First-principles data

Calculations on LiRhSe$_{2}$ (P$\bar{3}$m1) with PBEsol yield an elastic constant C13 of 38.54 GPa, an elastic constant C33 of 64.78 GPa, an elastic constant C44 of 32.85 GPa, a Poisson's ratio (Hill average) of 0.261, a longitudinal speed of sound in a polycrystal of 4.183 km/s and a transverse speed of sound in a polycrystal of 2.379 km/s.

Calculations on Be$_{2}$CdS$_{4}$Zn (P3m1) with GAM yield an elastic constant C13 of 38.13 GPa, an elastic constant C33 of 159.5 GPa, an elastic constant C44 of 28.19 GPa, a Poisson's ratio (Hill average) of 0.289, a longitudinal speed of sound in a polycrystal of 5.624 km/s and a transverse speed of sound in a polycrystal of 3.061 km/s.

With PBEsol, we obtain for BGa$_{5}$N$_{6}$ (P3m1) an elastic constant C13 of 98.96 GPa, an elastic constant C33 of 463.8 GPa, an elastic constant C44 of 90.10 GPa and a Poisson's ratio (Hill average) of 0.402.

With HSE06, we obtain for InMgSc$_{2}$ (P4/mmm) an elastic constant C13 of 49.40 GPa, an elastic constant C33 of 93.00 GPa, an elastic constant C44 of 61.61 GPa, a Poisson's ratio (Hill average) of 0.221, a longitudinal speed of sound in a polycrystal of 5.351 km/s and a transverse speed of sound in a polycrystal of 3.201 km/s.